| Formula | Space group | Functional | Mean density of states in a window of roughly ±0.4 eV centred on E$_F$ [states/eV per atom] |
|---|---|---|---|
| NiLa$_2$P | Pnma, No. 62 | DFT-HSE06 | 0.544 |